Calculated properties

bulk CaO [Fm-3m], etch reaction CaO(s) + 2 HCl(g) + pyridine(g) → CaCl2(py)(g) + H2O(g) (py = pyridine) / rev-vdW-DF2//r²SCAN+rVV10 (remark: only r2SCAN+rVV10 has a lab check's verdict) / overall reaction energy, normalised to the number of atoms removed -0.31 eV
Cl–H bond scission in adsorbed HCl on Rh(211) with a Cl precoverage of 5.6 × 10^14 cm⁻², slab area 1.07 × 10⁻¹⁴ cm² per cell / rev-vdW-DF2 (remark: this method missed its lab check on clean surfaces' barriers) / activation barrier relative to the adsorbed reactant 0.08 eV / activation barrier for the back reaction starting from separately adsorbed products 0.61 eV
2-atom Sn nanocluster on a single-layer 1T-PtSe₂ nanosheet, lowest total energy among the structures sampled, no cluster-surface reaction / rev-vdW-DF2 (remark: the same calculation in r2SCAN+rVV10 missed its lab check) / energy gain per atom on clustering of isolated adatoms (positive if clustering is favorable) 0.41 eV / adatom detachment energy (one atom, final state an isolated adatom) 0.81 eV
α-cristobalite SiO₂(101) with a single-silanol density of 4.9 nm⁻², reaction O-H* + SnI4 → O-SnI3* + HI (first ligand exchange), simulation box cross-sectional area: 1.63 nm2 / transition-state theory on HSE06-D3(BJ)//r²SCAN+rVV10 (remark: r2SCAN+rVV10 missed its lab check on barriers) / log10 of the first-order rate constant in s⁻¹ for barrier crossing from the adsorbed state at 300 °C 1.1 / log10 of the first-order rate constant in s⁻¹ for barrier crossing from the adsorbed state at 400 °C 2.6